Task: estimate the HSE06 result for the V_{C}-V_{C} complex in 4H-SiC (P6₃mc) (on the quasi-cubic site of C and the quasi-cubic site of C, net spin 0 μB at charge 0 and 1 μB at charge -1) (remark: such values missed their lab check).
Answer: spectral width of the emission at T = 0 K (h⁺ capture, initial q = -1) 0.37 eV

Q: What does HSE06 give for the Ta_{Hf} defect in baddeleyite-type HfO₂ (net spin 0 μB at charge +1 and 1 μB at charge 0) (remark: the host also self-traps holes; such values missed their lab check)?
A: The spectral width of the emission at T = 0 K (h⁺ capture, initial q = 0) is 0.55 eV.

Task: estimate the r²SCAN result for the Os_{Ga} defect in wurtzite GaN (net spin 1 μB at charge +2 and 0 μB at charge +1) (remark: such values missed their lab check).
Answer: 0 K emission peak width (FWHM) for capture of a CBM electron by the +2 charge state 0.38 eV

Task: estimate the DD-r2SCAN result for the S_{N} defect in β-Si₃N₄ (on the N site with 3 Si neighbours at a mean 1.74 Å, net spin 1 μB at charge -2 and 0 μB at charge -3, in a metastable form at charge -3) (remark: it has rearranged away from the named sites; one charge is never the lowest (negative U); such values missed their lab check).
Answer: 0 K emission peak width (FWHM) for capture of a CBM electron by the -2 charge state 0.51 eV and spectral width of the emission at T = 0 K (h⁺ capture, initial q = -3) 0.57 eV

Task: estimate the HSE06 result for the C_{Si}-V_{Si} complex in Si-I (net spin 1 μB at charge -1 and 0 μB at charge -2) (remark: the spin is unsure; such values missed their lab check).
Answer: spectral width of the emission at T = 0 K (h⁺ capture, initial q = -2) 0.07 eV

Q: What does HISS give for the C_{O} defect in monoclinic Ga₂O₃ (on the O site with 3 Ga neighbours at a mean 1.87 Å, net spin 0 μB at charge +2 and 1 μB at charge +1, in a metastable form at charge +2) (remark: one charge is never the lowest (negative U); a lower electronic state was found; such values missed their lab check)?
A: The 0 K emission peak width (FWHM) for capture of a CBM electron by the +2 charge state is 0.62 eV.